Simulation summary

formula & case & method & remark & result \\
\hline
one Li atom on free-standing monolayer 1H-MoS2 with O in place of one S of the upper face & where it lands from above & r²SCAN+rVV10 & this method missed its lab check & height relative to the layer mid-plane (negative below) 2.66 angstrom \\
Nb adatom on a free-standing 1H-MoS2 monolayer containing a single top-layer S vacancy & where it lands from below & r²SCAN+rVV10 & this method missed its lab check & height relative to the layer mid-plane (negative below) -2.97 angstrom \\
V adatom on a free-standing 1H-MoSe2 monolayer containing a single top-layer Se vacancy & where it lands from above & r²SCAN+rVV10 & this method missed its lab check & height relative to the layer mid-plane (negative below) 1.87 angstrom \\
single Mn atom on free-standing monolayer 1H-WS2 with a V_WS3 vacancy complex (one W and three neighbouring S, cut from the upper face) & where it lands from below & r²SCAN+rVV10 & this method missed its lab check & height relative to the layer mid-plane (negative below) -0.26 angstrom \\
one Pt atom on free-standing monolayer 1T-PtS2 with one S vacancy in the upper face & at the transition state for passing through & r²SCAN+rVV10 & - & height relative to the layer mid-plane (negative below) 0.73 angstrom; Bader charge of Pt 0.09 e; Hirshfeld moment on Pt 0.00 μB; total spin magnetic moment 0 μB; shortest Pt-S distance 2.25 angstrom; d(Pt-Pt)_min 2.53 angstrom \\
one Ta atom on a substrate-free 1T-SnS2 single layer with an isolated S vacancy in the upper atomic plane of S & where it lands from below & r²SCAN+rVV10 & this method missed its lab check & height relative to the layer mid-plane (negative below) -0.58 angstrom \\
one Sb atom on free-standing monolayer 1H-WSe2 with one Se vacancy in the upper face & where it lands from above & r²SCAN+rVV10 & this method missed its lab check & height relative to the layer mid-plane (negative below) 2.01 angstrom \\
single Rh atom on unsupported 1H-phase TaS2 monolayer with one substitutional O at an upper-face S site & where it lands from above & rev-vdW-DF2 & the same calculation in r2SCAN+rVV10 missed its lab check & height relative to the layer mid-plane (negative below) 1.95 angstrom \\
one Li atom on free-standing monolayer 1H-WS2 with one S vacancy in the upper face & where it lands from below & r²SCAN+rVV10 & this method missed its lab check & height relative to the layer mid-plane (negative below) -3.04 angstrom \\
one Sn atom on free-standing monolayer GaSe with one Se vacancy in the upper face & where it lands from below & r²SCAN+rVV10 & this method missed its lab check & height relative to the layer mid-plane (negative below) -4.44 angstrom \\
one Cr atom on a substrate-free 1T-HfS2 single layer with an isolated S vacancy in the upper atomic plane of S & where it lands from above & r²SCAN+rVV10 & this method missed its lab check & height relative to the layer mid-plane (negative below) 2.06 angstrom \\
h-BN monolayer, free-standing, with a 21.8° tilt grain boundary of 5- and 7-membered rings with like-atom N-N bonds, and one Na atom & where it lands from above & r²SCAN+rVV10 & this method missed its lab check & height relative to the layer mid-plane (negative below) 3.41 angstrom \\
Pt adatom on a free-standing 1H-MoS2 monolayer with a single top-side S vacancy, biaxially stretched by 2% & where it lands from below & r²SCAN+rVV10 & this method missed its lab check & height relative to the layer mid-plane (negative below) -2.66 angstrom \\
Pt adatom on a free-standing 1H-TaS2 monolayer containing a single top-layer S vacancy & where it lands from below & rev-vdW-DF2 & the same calculation in r2SCAN+rVV10 missed its lab check & height relative to the layer mid-plane (negative below) -1.62 angstrom \\
one Pb adatom on free-standing monolayer h-BN with a Stone-Wales defect & where it lands from above & r²SCAN+rVV10 & this method missed its lab check; the atom heals the defect & height relative to the layer mid-plane (negative below) 2.19 angstrom \\
Cd adatom on a free-standing 1H-WS2 monolayer containing a single top-layer S vacancy & where it lands from above & r²SCAN+rVV10 & this method missed its lab check & height relative to the layer mid-plane (negative below) 2.52 angstrom \\
single Pd atom on unsupported 1H-phase MoTe2 monolayer with one substitutional O at an upper-face Te site & where it lands from above & r²SCAN+rVV10 & this method missed its lab check & height relative to the layer mid-plane (negative below) 2.82 angstrom \\
one Pd atom on free-standing monolayer 1H-MoSe2 with one Se vacancy in the upper face & where it lands from above & r²SCAN+rVV10 & this method missed its lab check & height relative to the layer mid-plane (negative below) 1.84 angstrom \\
one W atom on free-standing monolayer 1H-WSe2 with two neighbouring Se vacancies in the upper face & where it lands from below & r²SCAN+rVV10 & this method missed its lab check & height relative to the layer mid-plane (negative below) -1.55 angstrom \\
one calcium atom on an unsupported 1H-MoS2 monolayer with two neighbouring sulfur vacancies on the upper side & where it lands from below & r²SCAN+rVV10 & this method missed its lab check & height relative to the layer mid-plane (negative below) -3.25 angstrom \\
single Hf atom on unsupported 1H-phase MoS2 monolayer with one substitutional O at an upper-face S site & at the transition state for passing through & r²SCAN+rVV10 & - & height relative to the layer mid-plane (negative below) 0.55 angstrom; Bader charge of Hf 1.94 e; Hirshfeld moment on Hf 0.00 μB; total spin magnetic moment 0 μB; shortest Hf-O distance 1.93 angstrom; shortest Hf-S distance 2.45 angstrom \\
single Al atom on free-standing monolayer 1H-MoS2 with a V_MoS3 vacancy complex (one Mo and three neighbouring S, cut from the upper face) & where it lands from above & r²SCAN+rVV10 & this method missed its lab check & height relative to the layer mid-plane (negative below) -0.16 angstrom \\
one Al adatom on free-standing monolayer h-BN with a Stone-Wales defect & at its deepest site & r²SCAN+rVV10 & the atom heals the defect & height relative to the layer mid-plane (negative below) 2.71 angstrom; Bader charge of Al 0.11 e; Hirshfeld moment on Al 0.75 μB; total spin magnetic moment 1 μB; shortest Al-N distance 2.68 angstrom; shortest Al-B distance 3.02 angstrom \\
one Ti atom on free-standing monolayer GaSe with one Se vacancy in the upper face & where it lands from above & r²SCAN+rVV10 & this method missed its lab check & height relative to the layer mid-plane (negative below) 2.79 angstrom \\
one Ti atom on free-standing monolayer 1H-TaS2 with O in place of one S of the upper face & at the transition state for passing through & rev-vdW-DF2 & - & height relative to the layer mid-plane (negative below) -0.27 angstrom; Bader charge of Ti 1.47 e; Hirshfeld moment on Ti 0.00 μB; total spin magnetic moment 0 μB; shortest Ti-O distance 1.93 angstrom; shortest Ti-S distance 2.26 angstrom \\
single Ti atom on unsupported 1H-phase MoS2 monolayer with one substitutional O at an upper-face S site & at the transition state for passing through & r²SCAN+rVV10 & - & height relative to the layer mid-plane (negative below) 0.49 angstrom; Bader charge of Ti 1.62 e; Hirshfeld moment on Ti 0.00 μB; total spin magnetic moment 0 μB; shortest Ti-O distance 1.83 angstrom; shortest Ti-S distance 2.34 angstrom \\
Al adatom on a free-standing 1H-NbS2 monolayer containing a single top-layer S vacancy & where it lands from below & rev-vdW-DF2 & the same calculation in r2SCAN+rVV10 missed its lab check & height relative to the layer mid-plane (negative below) -3.08 angstrom \\
Na adatom on a free-standing 1H-MoTe2 monolayer containing a single top-layer Te vacancy & where it lands from below & r²SCAN+rVV10 & this method missed its lab check & height relative to the layer mid-plane (negative below) -2.62 angstrom \\
single In atom on unsupported 1H-phase MoS2 monolayer with one substitutional O at an upper-face S site & where it lands from below & r²SCAN+rVV10 & this method missed its lab check & height relative to the layer mid-plane (negative below) -3.75 angstrom \\
Cu adatom on a free-standing 1H-MoS2 monolayer with a single top-side S vacancy, biaxially stretched by 6% & where it lands from below & r²SCAN+rVV10 & this method missed its lab check & height relative to the layer mid-plane (negative below) -2.56 angstrom \\
one Sc atom on free-standing monolayer GaS with one S vacancy in the upper face & where it lands from below & r²SCAN+rVV10 & this method missed its lab check & height relative to the layer mid-plane (negative below) -3.72 angstrom \\
single Ti atom on free-standing monolayer 1H-WS2 with a V_WS3 vacancy complex (one W and three neighbouring S, cut from the upper face) & at its deepest site & r²SCAN+rVV10 & - & height relative to the layer mid-plane (negative below) -0.17 angstrom; Bader charge of Ti 1.47 e; Hirshfeld moment on Ti 0.42 μB; total spin magnetic moment 2 μB; shortest Ti-S distance 2.30 angstrom; shortest Ti-W distance 2.92 angstrom \\